Calculated properties

According to MACE-MPA-0 (machine-learned potential), a neutral native N interstitial (N(i)) in Al3GaIn2N6 in Pm (24-atom supercell, referenced to the pure elements) has a defect formation energy of 3.00 eV.

At the r²SCAN level, a neutral O vacancy (V(O)) (site 2 of 2) in BaO2 in Cmce (O-rich limit, 24-atom supercell) shows a defect formation energy of 0.93 eV.

According to r²SCAN, a neutral Pd vacancy (V(Pd)) in Pd3Rh in Pm-3m (Rh-rich limit, 32-atom supercell) has a defect formation energy of 1.42 eV.

At the HSE level, a neutral Se-on-S antisite in Pb3CdSSe3 in P1 (32-atom cell, from the pure elements) (remark: doubtful: it includes the strain energy of another functional's geometry) shows a defect formation energy of -0.13 eV.

According to rVV10, a neutral Ga-on-S antisite (site 3 of 3) in Ga2TeS in Cm (36-atom cell, from the pure elements) has a defect formation energy of 2.48 eV.

According to r²SCAN, a neutral Te vacancy (V(Te)) (site 1 of 2) in Y8SbAs3Te4 in R-3m (32-atom supercell, referenced to the pure elements) has a defect formation energy of 3.86 eV.

According to HSE, a neutral Sn vacancy in La5Sn3Br in P63/mcm (36-atom cell, from the pure elements) (remark: doubtful: it includes the strain energy of another functional's geometry) has a defect formation energy of 3.35 eV.

At the r²SCAN level, a neutral Fe vacancy (V(Fe)) in Fe2CaBa3O9 in P-3m1 (30-atom supercell, referenced to the pure elements) shows a defect formation energy of 10.48 eV.

At the GGA-PBEsol level, a neutral S vacancy (V(S)) (next to 1 Hf and 2 Sn) in a sheet of Sn2HfS3Se3 (27-atom supercell, referenced to the pure elements) shows a defect formation energy of 1.68 eV.

According to r²SCAN, a neutral V interstitial in RbCaVCl6 in P312 (27-atom cell, from the pure elements) (remark: doubtful: the run may have ended in a false, metastable or unconverged electronic or spin state) has a defect formation energy of -2.51 eV.

According to r2SCAN+SOC, a neutral Sr vacancy in Sr2Au6Ge3 in P31m (33-atom cell, from the pure elements) (remark: doubtful: it includes the strain energy of another functional's geometry) has a defect formation energy of 3.62 eV.

At the rSCAN level, a neutral Al vacancy (V(Al)) (site 3 of 4) in Al6PAs5 in Cm (36-atom supercell, referenced to the pure elements) (remark: doubtful: it includes the strain energy of another functional's geometry) shows a defect formation energy of 4.97 eV.